DFT results

[rev-vdW-DF2] decomposition of surface-bound CHCHCHCC to surface-bound CCHCHCC and hydrogen adatom on Ir(100) (remark: not checked against measurements): energy change of the surface reaction, each species adsorbed on its own = 0.22 eV
[r2SCAN+rVV10//rev-vdW-DF2] surface step SiN(CH3)2* + H* → HN(CH3)2* + Si* over Co/Si-terminated CoSi2(110) (remark: not checked against measurements): energy change of the surface reaction, each species adsorbed on its own = 0.50 eV